First-principles data

PBEsol run on Co3Sn4 in R-3m finished: elastic tensor component C13 = 101.5 GPa, elastic tensor component C33 = 170.2 GPa, elastic tensor component C44 = 48.05 GPa, maximum atom-resolved spin moment = 0.834 Bohr magnetons, isotropic Poisson ratio (VRH) = 0.361, polycrystalline P-wave velocity = 4.343 km s⁻¹
r²SCAN run on Sn5S2SeTe2 in R-3m, +1.6% biaxial strain in the (0001) plane, other dimensions held finished: elastic strain energy = 4.917 meV atom⁻¹, avg. in-plane stress (+ = tension) = 1.750 GPa
SOGGA run on Ni-Cu-Sn compound Ni2CuSn in Amm2 finished: optical reflectivity at a wavelength of 589 nm = 51.91 %, refractive index n (λ = 589 nm) = 2.304, k (589 nm) = 2.872, refractive index n (λ = 193 nm) = 1.601, k (193 nm) = 2.163
r²SCAN run on GaAlHgSe2Te2 in C2 finished: atomic volume = 29.6 Å³ per atom
MS-B86bl run on Lu4Si3GeO14 in R-3m finished: strong optical absorption onset E_onset at 10 μm⁻¹ = 6.029 eV, optical reflectivity at a wavelength of 589 nm = 11.64 %, refractive index n (λ = 589 nm) = 2.035, k (589 nm) = 0.000, refractive index n (λ = 193 nm) = 2.754, k (193 nm) = 0.482
r²SCAN run on tantalum disilicide (TaSi2) in C2/m, -1% uniaxial strain along [001] finished: longest Si–X distance (X = first-shell neighbor) = 2.808 Å, mean transverse normal strain = 0.147 %
MACE-MPA-0 (machine-learned potential) run on BaPb5ZrO8 in Immm finished: shear modulus (VRH average) = 35.48 GPa, polycrystalline Young's modulus (Hill) = 93.07 GPa, isotropic Poisson ratio (VRH) = 0.311, polycrystalline P-wave velocity = 4.025 km s⁻¹, transverse acoustic velocity vT in polycrystalline form = 2.106 km s⁻¹, elastic Debye temperature θD = 261.6 K
SCAN run on Zn2SnTe3 (zinc tin telluride) in P-3m1 (remark: doubtful: it includes the strain energy of another functional's geometry) finished: heat of formation = -0.17 eV/atom
HISS run on CrMn2GeS6 in R3 finished: magnetic moment = 1.05 μB/atom
r²SCAN-L run on ScHfAu4Si2 (scandium hafnium gold silicide) in Amm2, -0.8% biaxial strain in the (001) plane finished: density of states N(E) averaged over approximately EF ± 0.2 eV = 0.275 states/eV per atom
r²SCAN run on Ir-Mn compound IrMn7 in Fm-3m, -0.5% uniaxial strain along [001] finished: density of states N(E) averaged over approximately EF ± 0.2 eV = 0.728 states/eV per atom, spin polarization near the Fermi level = -44.03 %, maximum atom-resolved spin moment = 3.801 Bohr magnetons
HSE06 run on Ir2Sn2SeS in Pc, -2.4% biaxial strain in the (010) plane finished: computed smallest direct gap = 1.493 eV, elastic strain energy = 21.88 meV atom⁻¹, avg. in-plane stress (+ = tension) = -7.803 GPa
r²SCAN run on BiAgPdBaSb in Pma2 finished: cell length a = 6.897 Å, lattice constant b = 11.23 Å, c-axis lattice parameter = 6.909 Å, theoretical density = 8.466 g/cm^3, nearest-neighbor distance averaged over all atoms = 2.931 Å, distance from palladium to the closest atom in its first coordination shell = 2.667 Å
PBEsol run on BeZn6Se7 (beryllium zinc selenide) in R3m finished: heat of formation = -0.67 eV/atom
r²SCAN run on Ta4CrW3N4 (tantalum chromium tungsten nitride) in I4mm, +3% biaxial strain in the (001) plane, other dimensions held finished: nearest-neighbor distance averaged over all atoms = 2.191 Å, distance from chromium to the closest atom in its first coordination shell = 2.100 Å, longest Cr–X distance (X = first-shell neighbor) = 2.100 Å
HSE06 run on BaSr2FeO5 (barium strontium iron oxide) in Immm, spins ferromagnetic (remark: doubtful: the k-mesh, or the interpolation on it, may be too coarse) finished: maximum atom-resolved spin moment = 2.472 Bohr magnetons
LDA run on Ir-Pt-Ni-Al compound IrPtNi3Al5 in P4mm finished: density of states N(E) averaged over approximately EF ± 0.2 eV = 0.337 states/eV per atom
r²SCAN run on Cd3ZnHg2O6 (cadmium zinc mercury oxide) in C2/m, C2/m order with 67% unlike pairs finished: atomic volume = 14.5 Å³ per atom
PET-OMat-S (machine-learned potential) run on Ag3BiSe4 in I-42m finished: bulk modulus = 44 GPa
PBEsol run on CoIrNi2Si4 (cobalt iridium nickel silicide) in Pmm2 finished: atomic volume = 11.8 Å³ per atom
PET-MAD-S 1.6 (machine-learned potential) run on CaAg2S2 in P-3m1 finished: atomic volume = 20.9 Å³ per atom
HSE06+D3(BJ) run on C10H6N4O4 in Fmmm finished: computed smallest direct gap = 3.156 eV
r²SCAN run on CaRuO4 in I41/amd, -3% biaxial strain in the (001) plane, other dimensions held finished: me* = 4.91 m₀
r²SCAN run on BaSr2CaMg4Co4Sn8 in I4/mmm finished: heat of formation = -0.17 eV/atom
r²SCAN run on Li14MnCuO9 (lithium manganese copper oxide) in P3, +1% biaxial strain in the (0001) plane finished: avg. in-plane stress (+ = tension) = 1.552 GPa
r²SCAN run on Nb2Se3 in P21/m, +4.5% shear strain between [001] and [010] finished: density of states N(E) averaged over approximately EF ± 0.2 eV = 0.465 states/eV per atom, elastic strain energy = 6.023 meV atom⁻¹, τ = 2.063 GPa
MACE-MPA-0+D3(BJ) (machine-learned potential) run on SrNiH6 (strontium nickel hydride) in R-3m finished: shear modulus (VRH average) = 24.07 GPa, polycrystalline Young's modulus (Hill) = 61.56 GPa, elastic tensor component C11 = 94.36 GPa, elastic tensor component C12 = 31.87 GPa, elastic tensor component C13 = 27.38 GPa, elastic tensor component C33 = 63.53 GPa
PBEsol run on Zn3Cu2PdSc2Hf in Amm2, +0.75% biaxial strain in the (001) plane finished: density of states N(E) averaged over approximately EF ± 0.2 eV = 0.751 states/eV per atom, elastic strain energy = 0.901 meV atom⁻¹, avg. in-plane stress (+ = tension) = 1.123 GPa
r²SCAN run on CdGa2Te4 in P-42m, on the lattice of MgGa2Te4 finished: median optical transition energy E_med = 4.220 eV
r²SCAN run on Ru5Ge (ruthenium germanide) in Cmmm, on the lattice of Ni5Ge finished: computed E_gap = 0.00 eV
r²SCAN run on V-Mn-Al compound V2Mn3Al in P4/mmm (remark: doubtful) finished: cell length a = 3.065 Å, c-axis lattice parameter = 8.837 Å, theoretical density = 5.874 g/cm^3, nearest-neighbor distance averaged over all atoms = 2.597 Å
MACE-MPA-0 (machine-learned potential) run on Ta-Nb-W-Co compound Ta3NbW2Co2 in Pmm2 finished: atomic volume = 15.7 Å³ per atom